DFT results

compound & space group & case & functional & result \\
\hline
Ag$_2$RuZr & #123 & - & PET-OMat-S (machine-learned potential) & lowest optical-branch frequency at the BZ center (negative for an imaginary mode) 111.4 cm^-1 \\
B$_5$N$_4$Sb & #44 & - & r²SCAN & lowest optical-branch frequency at the BZ center (negative for an imaginary mode) -561.4 cm^-1 \\
Al$_3$B$_2$As$_5$ & #44 & - & r²SCAN & lowest optical-branch frequency at the BZ center (negative for an imaginary mode) 83.83 cm^-1; average κ$_L$ at 300 K 42.92 W m⁻¹ K⁻¹; average lattice thermal conductivity of the isotopically pure crystal at 300 K 43.15 W m⁻¹ K⁻¹ \\
Mn$_3$VNb$_2$ & #123 & +3% biaxial strain in the (110) plane & r²SCAN & lowest optical-branch frequency at the BZ center (negative for an imaginary mode) 94.45 cm^-1 \\
GaPtCoTi & #119 & - & GGA-PBEsol & lowest optical-branch frequency at the BZ center (negative for an imaginary mode) 129.6 cm^-1 \\
RuNO$_2$F$_6$ & #65 & at 6 GPa & SevenNet-0+D3(BJ) (machine-learned potential) & lowest optical-branch frequency at the BZ center (negative for an imaginary mode) -77.82 cm^-1 \\
Li$_2$SiSe$_3$ & #44 & - & HSE06 & lowest optical-branch frequency at the BZ center (negative for an imaginary mode) 57.68 cm^-1 \\
TaZr$_2$Si$_2$ & #127 & - & GGA-PBEsol & lowest optical-branch frequency at the BZ center (negative for an imaginary mode) 98.76 cm^-1; phonon-induced electrical resistivity parallel to the basal plane at 300 K 13.78 μΩ-cm; c-axis ρ$_e$-ph at 300 K 14.13 μΩ-cm; EPC constant λ 0.167; mean free path l$_e$ of conduction electrons at 300 K 13.86 nm \\
CdNaAsO$_4$ & #82 & on the lattice of NaZnAsO4 & r²SCAN & lowest optical-branch frequency at the BZ center (negative for an imaginary mode) 117.7 cm^-1; mean clamped-ion dielectric constant 2.982; direction-averaged n(0) 1.727; birefringence (n$_e$ − n$_o$) 0.021 \\
Ni$_2$Co & #139 & -1% biaxial strain in the (001) plane & EAM (force field) & lowest optical-branch frequency at the BZ center (negative for an imaginary mode) 136.4 cm^-1 \\
L12 Ir$_3$Ti & - & - & GGA-PBEsol & lowest optical-branch frequency at the BZ center (negative for an imaginary mode) 133.7 cm^-1 \\
CuAsN$_2$ & #122 & - & GGA-PBEsol & lowest optical-branch frequency at the BZ center (negative for an imaginary mode) 94.50 cm^-1; average κ$_L$ at 300 K 8.265 W m⁻¹ K⁻¹; lattice thermal conductivity κ$_⊥$ (normal to c) at 300 K 7.445 W m⁻¹ K⁻¹; c-axis lattice thermal conductivity at 300 K 9.906 W m⁻¹ K⁻¹; average lattice thermal conductivity of the isotopically pure crystal at 300 K 8.317 W m⁻¹ K⁻¹ \\
AgY$_2$NaSe$_4$ & #10 & -2% uniaxial strain along [010] & HSE06 & lowest optical-branch frequency at the BZ center (negative for an imaginary mode) 14.75 cm^-1 \\
SnZrCl6 & R-3 & on the lattice of SnZrBr6 & HSE06 & lowest optical-branch frequency at the BZ center (negative for an imaginary mode) -60.48 cm^-1 \\
VMo2SiC4 & P3m1 & - & GGA-PBEsol & lowest optical-branch frequency at the BZ center (negative for an imaginary mode) 113.9 cm^-1; phonon-induced electrical resistivity parallel to the basal plane at 300 K 62.48 μΩ-cm; c-axis ρ$_e$-ph at 300 K 357.1 μΩ-cm; EPC constant λ 0.746; mean free path l$_e$ of conduction electrons at 300 K 3.058 nm \\
TaTiFe4 & F-43m & on the lattice of HfTiFe4 & SevenNet-0 (machine-learned potential) & lowest optical-branch frequency at the BZ center (negative for an imaginary mode) 88.22 cm^-1 \\